DFT results

PBEsol run on Ru1 W1 (R-3m) finished: lattice parameter a = 2.752 Å, c = 13.35 Å, ρ_calc = 16.21 g/cm³, mean nearest-neighbour distance = 2.734 Å
PBEsol run on C1 N1 Ti2 (P4/mmm) finished: lattice parameter a = 3.003 Å, c = 4.251 Å, ρ_calc = 5.275 g/cm³, mean nearest-neighbour distance = 2.123 Å, shortest N nearest-neighbour distance = 2.123 Å, distance from nitrogen to the furthest atom in its first coordination sphere = 2.126 Å
PBE+U run on Ba2CuNi2O5 (Cmmm) finished: lattice parameter a = 4.145 Å, length of lattice vector b = 19.52 Å, c = 3.828 Å
PBEsol run on ordered In0.125Ga0.75Al0.125N (Cm) finished: lattice parameter a = 21.69 Å, length of lattice vector b = 3.211 Å, c = 5.574 Å, ρ_calc = 5.949 g/cm³, mean nearest-neighbour distance = 1.942 Å, β (conventional cell) = 104.9 deg
PBEsol run on Al2 Co1 Ru1 (P4/mmm), +1.5% uniaxial strain along [001] finished: lattice parameter a = 2.900 Å, c = 5.880 Å, ρ_calc = 7.184 g/cm³, mean nearest-neighbour distance = 2.509 Å, shortest Ru nearest-neighbour distance = 2.553 Å, distance from ruthenium to the furthest atom in its first coordination sphere = 2.553 Å
PBEsol run on In2 N5 Sc2 Y1 (R-3m), -1% uniaxial strain along [1-100] finished: lattice parameter a = 3.275 Å, c = 39.42 Å, ρ_calc = 6.469 g/cm³, mean nearest-neighbour distance = 2.282 Å, shortest Y nearest-neighbour distance = 2.335 Å, distance from yttrium to the furthest atom in its first coordination sphere = 2.346 Å
PBEsol run on Ga1 N4 Sc2 Y1 (C2/m), -1.2% uniaxial strain along [001] finished: lattice parameter a = 10.26 Å, length of lattice vector b = 4.547 Å, c = 8.891 Å, ρ_calc = 5.413 g/cm³, mean nearest-neighbour distance = 2.158 Å, shortest N nearest-neighbour distance = 2.101 Å
LDA run on Au1 Ga1 Te2 (P3m1), +2% biaxial strain in the (0001) plane finished: lattice parameter a = 4.480 Å, c = 6.947 Å, ρ_calc = 7.178 g/cm³, mean nearest-neighbour distance = 2.656 Å, shortest Te nearest-neighbour distance = 2.603 Å, distance from tellurium to the furthest atom in its first coordination sphere = 2.791 Å
PBE run on TaMo2C3 (P-6m2) finished: lattice parameter a = 2.958 Å, c = 17.08 Å, ρ_calc = 10.49 g/cm³, mean nearest-neighbour distance = 2.204 Å
r2SCAN run on Ba2PbSn3O9 (P4/mmm), at 2.5 GPa finished: lattice parameter a = 4.098 Å, c = 12.29 Å, ρ_calc = 7.904 g/cm³, mean nearest-neighbour distance = 2.213 Å, shortest Ba nearest-neighbour distance = 2.898 Å, distance from barium to the furthest atom in its first coordination sphere = 2.910 Å
r2SCAN run on β-potassium carbonate, +1% uniaxial strain along [010] finished: lattice parameter a = 5.581 Å, length of lattice vector b = 10.15 Å, c = 6.712 Å, ρ_calc = 2.460 g/cm³, mean nearest-neighbour distance = 1.773 Å, shortest O nearest-neighbour distance = 1.297 Å; vs observed: unstrained K2CO3 (monoclinic, P21/c): density 2.43 g/cm³ (given as specific gravity)
r2SCAN run on ordered Ge0.5Si0.5O2 (P21), +1% uniaxial strain along [100] finished: lattice parameter a = 5.000 Å, length of lattice vector b = 8.403 Å, c = 5.098 Å, ρ_calc = 2.928 g/cm³, mean nearest-neighbour distance = 1.632 Å, shortest Ge nearest-neighbour distance = 1.720 Å
PBE run on Ir1 Mn1 Ru1 Sn7 (Fmm2) finished: lattice parameter a = 9.530 Å, length of lattice vector b = 13.37 Å, c = 13.41 Å
r2SCAN run on Th3Ge2 (P4/mbm) finished: lattice parameter a = 7.997 Å, c = 4.165 Å, ρ_calc = 10.49 g/cm³, mean nearest-neighbour distance = 2.969 Å, shortest Th nearest-neighbour distance = 3.091 Å, distance from thorium to the furthest atom in its first coordination sphere = 3.608 Å; vs observed: a = 7.97, c = 4.17 Å (tetragonal), density 10.48 g/cm³ (tetragonal)
rVV10 run on titanium disulfide (P63/mmc), -0.5% uniaxial strain along [0001] finished: lattice parameter a = 3.376 Å, c = 11.90 Å, ρ_calc = 3.167 g/cm³, mean nearest-neighbour distance = 2.463 Å, shortest Ti nearest-neighbour distance = 2.463 Å, distance from titanium to the furthest atom in its first coordination sphere = 2.463 Å; vs observed: unstrained TiS2 (hexagonal, P-3m1): density 3.22 g/cm³
PBE+D3(BJ) run on Re1 S3 Se1 Sn1 (P3m1), -0.75% biaxial strain in the (0001) plane finished: lattice parameter a = 3.420 Å, c = 23.77 Å, ρ_calc = 6.623 g/cm³, mean nearest-neighbour distance = 2.512 Å, shortest S nearest-neighbour distance = 2.409 Å, distance from sulfur to the furthest atom in its first coordination sphere = 2.579 Å
PBE run on O6 Si2 Ti1 (C222), -0.8% uniaxial strain along [010] finished: lattice parameter a = 5.184 Å, length of lattice vector b = 9.419 Å, c = 5.880 Å, ρ_calc = 2.314 g/cm³, mean nearest-neighbour distance = 1.649 Å, shortest Ti nearest-neighbour distance = 1.813 Å
r2SCAN run on Sn1 Zn3 (I4/mmm) finished: lattice parameter a = 4.126 Å, c = 8.301 Å, ρ_calc = 7.401 g/cm³, mean nearest-neighbour distance = 2.917 Å
PBEsol run on HfTi3N2 (Amm2), +0.5% biaxial strain in the (010) plane finished: lattice parameter a = 3.080 Å, length of lattice vector b = 6.932 Å, c = 7.246 Å, ρ_calc = 7.515 g/cm³, mean nearest-neighbour distance = 2.095 Å, shortest N nearest-neighbour distance = 2.076 Å
PBEsol run on Ga3 N1 P2 (P3m1) finished: lattice parameter a = 3.638 Å, c = 8.947 Å, ρ_calc = 4.617 g/cm³, mean nearest-neighbour distance = 2.153 Å
PBEsol run on PdAu (R-3m) finished: lattice parameter a = 2.832 Å, c = 13.76 Å, ρ_calc = 15.81 g/cm³, mean nearest-neighbour distance = 2.817 Å, shortest Au nearest-neighbour distance = 2.817 Å, distance from gold to the furthest atom in its first coordination sphere = 2.832 Å
PBE run on Co3 Ni1 Si8 (R-3m), at 5 GPa finished: lattice parameter a = 3.759 Å, c = 36.91 Å, ρ_calc = 5.074 g/cm³, mean nearest-neighbour distance = 2.282 Å, shortest Si nearest-neighbour distance = 2.260 Å, distance from silicon to the furthest atom in its first coordination sphere = 2.670 Å
PBE run on ordered YIn0.5Ga0.5O3 (P-6m2), at 1.5 GPa finished: lattice parameter a = 3.617 Å, c = 11.93 Å, ρ_calc = 5.630 g/cm³, mean nearest-neighbour distance = 2.076 Å, shortest O nearest-neighbour distance = 1.875 Å, distance from oxygen to the furthest atom in its first coordination sphere = 2.314 Å
r2SCAN+D3(BJ) run on Mg1 O6 Sn5 (P4mm), -0.8% biaxial strain in the (001) plane finished: lattice parameter a = 3.789 Å, c = 14.32 Å, ρ_calc = 5.764 g/cm³, mean nearest-neighbour distance = 2.145 Å, shortest O nearest-neighbour distance = 1.953 Å, distance from oxygen to the furthest atom in its first coordination sphere = 2.242 Å